Computed values

[r2SCAN+rVV10] Si(001)-(2×1)-H surface with the in-plane lattice strained +3.0% from its unstrained value, reaction BH3(g) + H* → BH2* + H2(g) (exchange with a surface group; the two bonds swap partners) at a surface Si atom, 2.51 nm² simulation cell: B-Si bond length of the newly formed bond in the product = 1.92 angstrom
[RPBE + dilute-defect thermodynamics] TiSi (space group Pnma, No. 62), silicon-on-titanium antisite (Si_{Ti}) (remark: not checked against measurements): apparent activation energy of defect formation at 300 °C in the perfectly stoichiometric compound = 3.25 eV, effective formation energy at 300 °C with 0.2 at.% excess Si = 0.00 eV, effective formation energy at 300 °C with 0.2 at.% excess Ti = 6.42 eV
[HSE06+D3(BJ)//r2SCAN+rVV10] cluster of 6 Ta atoms on a WS₂ monolayer, best structure from the search, no reaction with the substrate (remark: the same calculation in r2SCAN+rVV10 missed its lab check; a much lower form may have been missed; rests on an intact structure that is metastable against reacting with the surface): E_frag (4 + 2 atoms, fragments adsorbed) = 5.53 eV
[B3LYP-D4/C-PCM] fourth transition state in the aqueous cleavage of the Si-O bond of Si(NH2)(OH)2-OSiH3 (a cluster model of silicon oxynitride) by acid hydrolysis with H3O⁺, 3 further explicit waters, etchant at 1 mol/L, associative path; at this point: Si-O breaks: d(Si–O) for the bond to the leaving group = 2.198 angstrom, imaginary frequency magnitude = 99 cm-1
[ωB97M-V//r2SCAN+rVV10] BH₃(ads) on bare α-phase Al₂O₃(0001), associative (non-dissociative) adsorption at 0.73 nm⁻² (remark: not checked against measurements; counts from the monomer, though the vapour can be largely dimers): electronic adsorption energy ΔE_ads, exothermic negative = -1.85 eV
[r²SCAN] Ru (space group P6₃/mmc, No. 194), N at a vacancy trap site, vacancies in thermal equilibrium, NH₃ and H₂ partial pressures of 1 bar each, neglecting compound formation (remark: not checked against measurements): log10 of the nitrogen solubility (atoms per host atom) at 100 °C = -53.1, log10 of the nitrogen solubility (atoms per host atom) at 400 °C = -28.7, log10 of the nitrogen solubility (atoms per host atom) at 800 °C = -17.2
[r2SCAN on r2SCAN+rVV10 geometries] free-standing HfO₂ slab (parent phase: tetragonal P42/nmc, orientation: (001), cation layers: 6), hkl in the 3.6 × 3.6 × 5.2 Å cell setting, 3 H₂O/25 Å² adsorbed on each face (remark: not checked against measurements): energy of the parent bulk crystal relative to the bulk monoclinic (P21/c) phase = 147.5 meV per cation
[HSE] AlN, oxygen–vacancy complex (O_{N}–V_{Al}), charge +1, spin 3/2, about Cs symmetry, nucleus: Al with 4 N at 1.87 to 1.89 Å, 1.89 Å from the atom with the most spin (remark: a state with opposed spins is lower; the ground state is unsure): ²⁷Al CQ = 4.04 MHz, asymmetry parameter η = 0.09, spin density integrated over the atom's Voronoi cell = 0.000 electrons, s-orbital spin population in the atom's PAW sphere = -0.003 electrons, PAW-sphere p spin population of the atom = -0.006 electrons, d-projected spin magnetization within the atom's PAW sphere = 0.004 electrons
[scalar-relativistic MP2] isolated He⁰–N⁰ atom pair, lowest state found, referenced to the free atoms (remark: not checked against measurements): energy relative to the separated atoms at R = 1.2 Å = 3.971 eV, energy relative to the separated atoms at R = 1.3 Å = 3.455 eV, energy relative to the separated atoms at R = 1.4 Å = 2.458 eV, energy relative to the separated atoms at R = 1.5 Å = 1.734 eV, energy relative to the separated atoms at R = 1.6 Å = 1.213 eV, energy relative to the separated atoms at R = 1.8 Å = 0.580 eV
[scalar-relativistic LDA] isolated Mn⁰–Sn⁰ atom pair, lowest electronic state found, classical scattering, repulsive part of the potential, vs. center-of-mass energy (remark: not checked against measurements): transport cross section at 100 eV = 4.42 Å², transport cross section at 300 eV = 2.73 Å², transport cross section at 1000 eV = 1.44 Å², transport cross section at 3000 eV = 0.766 Å²
[transition-state theory on ωB97M-V//PBE0-D3(BJ)] gas-phase reaction WCp2H2 + NH3 → WCpH2(NH2) + CpH (remark: not checked against measurements; the saddle lies below the separated products; the barrier from the reactants' complex may be much higher): log10 of the reaction frequency per molecule (s⁻¹) in 100 Pa of co-reactant at 200 °C = -20.1, log10 of the reaction frequency per molecule (s⁻¹) in 100 Pa of co-reactant at 300 °C = -16.2, log10 of the reaction frequency per molecule (s⁻¹) in 100 Pa of co-reactant at 400 °C = -13.4
[HSE06 on r2SCAN geometries] amorphous In-Zn oxide (In:Zn = 1:2), In atom (neighbours O at 2.05, 2.08, 2.10, 2.18 and 2.63 Å; nearest metal Zn at 2.89 Å; 2.15 Å from the defect) at an O vacancy (charge +1; the missing O was bonded to 2 In and 1 Zn; nearest metals Zn at 1.7 Å, In at 2.1 Å, In at 2.1 Å, Zn at 2.9 Å and Zn at 3.2 Å) (remark: not checked against measurements; a learned potential made the glass; this method's Ga and In couplings were 30 to 70% too small in two measured radicals; the isotropic part lacks core polarization; this form is never the stable one in HSE06): ¹¹⁵In isotropic hyperfine coupling constant = 142 MHz, ¹¹⁵In hyperfine coupling tensor principal component (smallest in magnitude) = 119 MHz, ¹¹⁵In hyperfine interaction along the principal axis of second-strongest coupling = 123 MHz, ¹¹⁵In hyperfine coupling tensor principal component (largest in magnitude) = 184 MHz
[ωB97M-V//ωB97X-D3(BJ)] gas-phase oxidative-addition pathway from PtCl₂(CO) + CH₄ to PtH(CH₃)Cl₂(CO): ratio of the Eckart tunneling-corrected to the uncorrected rate constant for the highest TS at 100 °C = 1.4, ratio of the Eckart tunneling-corrected to the uncorrected rate constant for the highest TS at 200 °C = 1.2, ratio of the Eckart tunneling-corrected to the uncorrected rate constant for the highest TS at 300 °C = 1.1, ratio of the Eckart tunneling-corrected to the uncorrected rate constant for the highest TS at 400 °C = 1.1
[HSE06 on r2SCAN geometries] amorphous 1:2:1 indium-gallium-zinc oxide, O atom (bonded to 2 In and 2 Ga; to 1 In and 2 Ga without the defect; 3.10 Å from the defect) at an O vacancy holding one H (charge +1; as H on metal; the missing O was bonded to 1 In and 2 Ga; nearest metals Ga at 1.9 Å, In at 2.0 Å, Ga at 2.9 Å, In at 3.1 Å and Zn at 3.3 Å) (remark: such values missed their lab check; a learned potential made the glass; includes a lasting rearrangement of the glass): NQCC C_Q for ¹⁷O = 3.07 MHz
[ωB97X-D3(BJ)] gaseous C(OH)⁺, singlet, cation of: hydroxocarbon: net Hirshfeld charge on the C atom = 0.48 e, sum of Hirshfeld atomic charges over the OH ligand = 0.52 e
[ωB97M(2)//PBE0-D3(BJ)] gas-phase reaction Sn(NEt2)2 → Sn(NHEt)(NEt2) + C2H4 (remark: not checked against measurements): enthalpy of reaction at 298 K = 63.0 kJ/mol
[r²SCAN] O vacancy decorated with 2 F atoms near the amorphous HfO₂/amorphous InGaZn₄O₇ interface, 2.7 Å from interface 1 on the amorphous InGaZn₄O₇ side (remark: one site in one model; includes a wider rearrangement of the stack; a lower structure may be missing; not checked against measurements): defect passivation energy, F₂ molecule reference, mid-gap Fermi level of amorphous InGaZn₄O₇ (negative = energy released) = -5.84 eV, E_pass for passivation with 2 HF molecules and H₂ evolution, negative if exothermic, EF = midgap of amorphous InGaZn₄O₇ = -0.21 eV
[optB88-vdW//rev-vdW-DF2] the reaction W(CO)4* → W(CO)3* + CO* on Si-terminated tetragonal WSi2(112) (remark: the same calculation in rev-vdW-DF2 missed its lab check; no saddle, as the path falls straight to the products): maximum energy along the proposed reaction path, relative to the adsorbed reactant = 0.24 eV
[RPBE + harmonic transition-state theory on rescaled r2SCAN geometries and vibrations] excess hydrogen atom in a-Pd₇₈Cu₆Si₁₆, avg. over cells, w/o tunneling (remark: the same calculation in r2SCAN missed its lab check on diffusion barriers; for H in metallic glasses such barriers are mostly above the measured ones; leaves out a cell whose lowest site has an imaginary mode; a learned potential made the glass; may be off by several orders of magnitude): log10 diffusivity (m²/s, 25 °C) = -12.6, log10 diffusivity (m²/s, 100 °C) = -11.4, log10 diffusivity (m²/s, 400 °C) = -9.3
[ωB97M-V//ωB97X-D3(BJ)] e + SiHCl → H + SiCl+ + 2e (dissociative ionization, gas phase) (remark: not checked against measurements): thermodynamic threshold energy at 0 K = 10.26 eV
[r²SCAN] amorphous 1:3:6 indium-gallium-zinc oxide, O atom (bonded to 3 Zn; 2.72 Å from the defect) at an O vacancy (charge +2; the missing O was bonded to 1 In, 1 Ga and 1 Zn; nearest metals Ga at 2.3 Å, Zn at 2.4 Å, In at 2.5 Å, Ga at 2.7 Å and Zn at 3.2 Å) (remark: not checked against measurements; a learned potential made the glass; without the cell's charged background, about 0.2 eV higher per unit of positive charge; with the core hole its sign may differ): initial-state O 1s core-level binding energy shift relative to the O average in the defect-free film = -0.13 eV, initial-state O 1s core-level shift (CLS) from the same atom's binding energy in the pristine structure = 0.56 eV
[HSE06 on r2SCAN geometries] amorphous InGaZnO4 of low density (5.24 g/cm³), O atom (bonded to 2 Ga and 2 Zn; 3.87 Å from the defect) at an O vacancy (charge +2; the missing O was bonded to 1 Ga and 3 Zn; nearest metals Zn at 1.8 Å, Ga at 2.0 Å, Zn at 2.8 Å, Zn at 2.8 Å and In at 3.5 Å) (remark: such values missed their lab check; a learned potential made the glass; includes a lasting rearrangement of the glass): NQCC C_Q for ¹⁷O = 2.78 MHz
[rev-vdW-DF2] Cu(111) with adsorbed CH₃CCH (remark: this method missed its lab check on binding energies): ΔG of adsorption at 200 °C and a pressure of 10 Pa, harmonic adsorbate model = -0.12 eV, ΔG of adsorption at 300 °C and a pressure of 10 Pa, harmonic adsorbate model = 0.13 eV, ΔG of adsorption at 400 °C and a pressure of 10 Pa, harmonic adsorbate model = 0.38 eV
[RPBE//rev-vdW-DF2] adsorbed NH on the Al/Rh-terminated (110) surface of RhAl, periodic surface cell of 1.01 square nanometres (remark: not checked against measurements; the surface itself rearranges; may be far too high, as forms that rebuild the surface were set aside): average formation energy per adsorbate at a coverage of 13.8 nm⁻², relative to gas-phase NH₃ and H₂ = 0.99 eV
[rev-vdW-DF2] Mo(PhMe)2 adsorbed on Mo(110): ΔZPE of adsorption = -0.15 eV, net Bader charge of the adsorbate = -0.60 e, ΔΦ upon adsorption (1 adsorbate per 1.75 nm²) = -1.06 eV, highest unscaled harmonic adsorbate frequency ω_max = 3095 cm-1
[r2SCAN+rVV10] initially clean Al(110) after adsorption of 17.8 N atoms per nm², in-plane supercell area: 0.90 nm2 (remark: a rebuilt layer, which a real surface needn't reach): average Bader atomic charge before the modification, for lifted surface Al bonded to 3 of the added N = 0.00 e, average Bader atomic charge after the modification, for lifted surface Al bonded to 3 of the added N = 2.45 e, pre-modification mean bond distance of intact back bonds to Al for lifted surface Al coordinated by 3 added N = 2.787 angstrom, mean interatomic distance r(Al–Al) in the intact back bonds once the surface is modified, for a lifted surface Al with 3 added N attached = 3.034 angstrom
[rev-vdW-DF2 on r2SCAN+rVV10 geometries] one Ni atom on free-standing intact monolayer h-BN under 6% biaxial tension (remark: not checked against measurements): activation energy for penetration of the sheet from the site where it lands = 2.24 eV
[r²SCAN] RuAl (space group Pm-3m), free-standing 0.8 nm diameter [110] nanowire, 16 atoms per repeat, as Al8Ru8 (remark: not checked against measurements; magnetic here, unlike the bulk, perhaps spuriously): energy per atom relative to the bulk crystal at 0 K = 1.155 eV atom⁻¹, surface excess energy based on nominal area at 0 K = 2.79 J m-2
[PBE0-D3(BJ)//ωB97X-D3(BJ)] gas-phase ion-pair formation e⁻ + In(O)Me → InO⁻ + CH3⁺ + e⁻ (remark: not checked against measurements): thermodynamic threshold energy at 0 K = 10.07 eV
[rev-vdW-DF2//r2SCAN+rVV10] HF-modified GaN(0001) (7.6 HF adsorbed per nm², top Ga initially 75% OH-capped and 25% H₂O-capped), reaction HF(g) → HF(surface, split or whole), in-plane supercell area: 1.05 nm2 (remark: not checked against measurements; a rebuilt layer, which a real surface needn't reach; the polar slab has an unscreened field; the starting surface has a lower form): coverage-averaged reaction energy, 0 → this coverage = -0.92 eV, mean differential reaction energy over the coverage step from 5.7 per nm² to this coverage = -0.95 eV
[HSE06 on r2SCAN geometries] amorphous Ga-Zn-O with Ga:Zn = 5:1, Ga atom (neighbours O at 1.81, 1.83, 1.85 and 1.86 Å; nearest metal Zn at 2.83 Å; 2.97 Å from the defect) at interstitial H (charge 0; as H on metal; nearest metals Zn at 1.9 Å, Ga at 2.2 Å, Ga at 2.8 Å, Ga at 2.9 Å and Ga at 3.0 Å) (remark: a learned potential made the glass; this form is never the stable one in HSE06): s-orbital spin population in the atom's PAW sphere = -0.001 electrons, atomic p spin population (PAW sphere) = -0.001 electrons, d spin density integrated over the atom's PAW sphere = 0.000 electrons
[ωB97M-V/SMD//B3LYP-D4] third transition state in the aqueous cleavage of the Si-N bond of Si(OH)2F-NHSiH3 (a cluster model of silicon nitride) by acid hydrolysis with H3O⁺, 3 further explicit waters, etchant at 1 mol/L, associative path; at this point: Si-N breaks: Wiberg bond index (WBI) for the Si-N bond to the departing group = 0.13, net atomic charge of the silicon centre from intrinsic atomic orbitals = 1.98 e, charge of the departing N atom in the intrinsic atomic orbital basis = -1.00 e